DFT results

With r2SCAN, we obtain for MgLaNi$_2$P$_2$ (P-3m1, #164) (-0.5% biaxial strain in the (11-20) plane) a lattice constant a of 3.962 Å, a lattice constant c of 6.992 Å, a density of 5.960 g/cm³, a mean distance to the nearest neighbour of 2.471 Å, a shortest distance from La to its first shell of neighbours of 3.034 Å and a longest distance from La to its first shell of neighbours of 3.496 Å.
Calculations on SrHgF4 (P4/mmm) with PBEsol yield a static permittivity of 9.3.
Calculations on Sr$_2$CuZnO$_4$ (P4/mmm, #123) (+2% biaxial strain in the (001) plane) with r2SCAN yield a volume of 16.3 Å³/atom.
With HSE06+D3(BJ), we obtain for gamma-SeO$_2$ a theoretical smallest direct gap of 5.496 eV.